Simulation summary

Task: estimate the r2SCAN result for PdErSi (space group Pmmn).
Answer: DOS at EF 0.28 per eV per atom

Q: What does r2SCAN give for Pt4Y2Ge3Sb (space group P-4m2)?
A: The DOS at EF is 0.55 per eV per atom.

Task: estimate the r2SCAN+rVV10 result for La4As3Se (space group Pmmm).
Answer: DOS at EF 0.27 per eV per atom

Q: What does r2SCAN give for InAuNd (space group P-62m)?
A: The DOS at EF is 0.44 per eV per atom.